Ag4Rh in No. 87 by HSE06 => density of states N(E) averaged over approximately E_F ± 0.2 eV 0.295 states/eV per atom
PdV2Si2 in No. 71, fixed Ti2PdSi2 cell by r²SCAN+SOC => density of states N(E) averaged over approximately E_F ± 0.2 eV 0.598 states/eV per atom
1T-palladium diselenide in No. 164, 1 GPa by rVV10 => density of states N(E) averaged over approximately E_F ± 0.2 eV 0.437 states/eV per atom, average electron speed at the Fermi level 5.390 10⁵ m/s
In2Te3 (diindium tritelluride) in No. 167, fixed Sc2Te3 cell by HSE06 => density of states N(E) averaged over approximately E_F ± 0.2 eV 0.065 states/eV per atom
RhNiCd2 in P4/mmm by HSE06 => density of states N(E) averaged over approximately E_F ± 0.2 eV 0.229 states/eV per atom, average electron speed at the Fermi level 7.735 10⁵ m/s, shear modulus (VRH average) 56.28 GPa, modulus of elasticity (Hill average) 148.2 GPa, second-order elastic constant C11 228.8 GPa, second-order elastic constant C12 59.96 GPa
Sc6O in No. 162, 1 GPa by WC => density of states N(E) averaged over approximately E_F ± 0.2 eV 1.524 states/eV per atom
MoP2 (molybdenum diphosphide) in No. 36 by PBEsol => density of states N(E) averaged over approximately E_F ± 0.2 eV 0.166 states/eV per atom
Lu2RuP in Amm2 by HSE06 => density of states N(E) averaged over approximately E_F ± 0.2 eV 0.418 states/eV per atom, average electron speed at the Fermi level 4.245 10⁵ m/s
HfRu2In in Fm-3m by rev-vdW-DF2 => density of states N(E) averaged over approximately E_F ± 0.2 eV 1.055 states/eV per atom, average electron speed at the Fermi level 2.888 10⁵ m/s
AlW4C2As in No. 187 by MS2 => density of states N(E) averaged over approximately E_F ± 0.2 eV 0.590 states/eV per atom
NiSb2 in Pnnm by mBEEF => density of states N(E) averaged over approximately E_F ± 0.2 eV 0.411 states/eV per atom
PdPtRhNb in No. 119 by r²SCAN+SOC => density of states N(E) averaged over approximately E_F ± 0.2 eV 0.622 states/eV per atom, average electron speed at the Fermi level 3.692 10⁵ m/s
gamma-Rh2SrAs2, [001] axis strained by +3.6%, remaining dimensions unchanged by r2SCAN => density of states N(E) averaged over approximately E_F ± 0.2 eV 0.612 states/eV per atom, strain-induced change in total energy 6.851 meV/atom, uniaxial stress (tension positive) 3.035 GPa
Al2CuAg in No. 139, fixed AgCuZn2 cell by r²SCAN-L => density of states N(E) averaged over approximately E_F ± 0.2 eV 0.369 states/eV per atom, average electron speed at the Fermi level 8.611 10⁵ m/s
Al4CoLaGe2 in No. 166 by LDA => density of states N(E) averaged over approximately E_F ± 0.2 eV 0.382 states/eV per atom
PtLaAs in No. 109 by rev-vdW-DF2 => density of states N(E) averaged over approximately E_F ± 0.2 eV 0.493 states/eV per atom
Co2MgP2 in No. 139 by HSE06 => density of states N(E) averaged over approximately E_F ± 0.2 eV 0.318 states/eV per atom, shear modulus (VRH average) 90.22 GPa, modulus of elasticity (Hill average) 232.1 GPa, second-order elastic constant C11 302.6 GPa, second-order elastic constant C12 113.0 GPa, second-order elastic constant C13 112.2 GPa
In2PSb in No. 160, 3 GPa by v2-sregTM => density of states N(E) averaged over approximately E_F ± 0.2 eV 0.031 states/eV per atom
NbTiSb in No. 107 by LDA => density of states N(E) averaged over approximately E_F ± 0.2 eV 0.650 states/eV per atom, average electron speed at the Fermi level 3.575 10⁵ m/s
Ba2N2F in No. 15, (001) plane strained biaxially by +1% by HSE06 (remark: doubtful: a missing or small moment may come from starting with too little spin, or none) => density of states N(E) averaged over approximately E_F ± 0.2 eV 0.144 states/eV per atom
MoZn3 in P4/mmm by PBEsol => density of states N(E) averaged over approximately E_F ± 0.2 eV 0.468 states/eV per atom, average electron speed at the Fermi level 5.225 10⁵ m/s, orientationally averaged unscreened plasma frequency 6.142 eV, ħω_p,ab 6.501 eV, Drude ħω_p (c-axis component) 5.350 eV, (ρλ)_avg over directions 8.827 10⁻¹⁶ Ω m²
HfTiMoAg in P4mm by rSCAN => density of states N(E) averaged over approximately E_F ± 0.2 eV 0.775 states/eV per atom, average electron speed at the Fermi level 3.884 10⁵ m/s
GaMoTi2 in No. 123 by PBEsol => density of states N(E) averaged over approximately E_F ± 0.2 eV 0.641 states/eV per atom, average electron speed at the Fermi level 3.662 10⁵ m/s, shear modulus (VRH average) 61.42 GPa, modulus of elasticity (Hill average) 162.7 GPa, second-order elastic constant C11 248.7 GPa, second-order elastic constant C12 123.0 GPa
Ni3W4 in No. 191, fixed Ta4Ni3 cell by HSE06 => density of states N(E) averaged over approximately E_F ± 0.2 eV 0.863 states/eV per atom